Calculated properties

formula & symmetry & functional & remark & result \\
\hline
Ca4Ni4Al & C2/m & r²SCAN+rVV10 & - & formation enthalpy -0.18 eV atom⁻¹ \\
cubic LiMgAl4 & F-43m & HSE06 & doubtful & density of electronic states g(E) within roughly 0.2 eV on either side of the Fermi level 0.462 states/eV per atom \\